WSeTe, W_Te[0] defect in a sheet, +1.2% in-plane biaxial strain, 36-atom supercell / LDA / calculated largest energy gap near the Fermi level 0.903 eV / calculated energy separation between the highest filled and lowest empty states 0.000 eV
MgZnW2O8 (space group #3) / HSE06@PBE / calculated largest energy gap near the Fermi level 4.960 eV / calculated energy separation between the highest filled and lowest empty states 4.960 eV
CdZnSeTe (space group #160), In_Zn defect, 1 of 7 replaced / r²SCAN / calculated largest energy gap near the Fermi level 1.025 eV / calculated energy separation between the highest filled and lowest empty states 0.000 eV
InSb3Se3Te3, Te_Se[0] defect (site 1 of 3) in a sheet, 20-site supercell / HSE06@PBE / calculated largest energy gap near the Fermi level 0.798 eV / calculated energy separation between the highest filled and lowest empty states 0.798 eV